Simulation summary

We ran HSE06 on substitutional Al at the SiO2/Si(110) interface, Si site, graded interface model (1.59×10¹⁴/cm²) (remark: a nearly equal site gives another shift; an idealized interface; this method failed its lab check) and found that its segregation energy (from the interior of Si) is -0.83 eV.
When oxygen at an interfacial interstitial position in the PtSi(110)/Si0.5Ge0.5(111) contact (1.25×10¹⁴/cm²) is calculated with r2SCAN (remark: another sort of site lies lower; an idealized interface; this method failed its lab check), the segregation energy (from the interior of Si0.5Ge0.5) is -1.05 eV, the segregation energy (from the interior of PtSi) is -3.16 eV and the partition energy (inside PtSi less inside Si0.5Ge0.5) is 2.11 eV.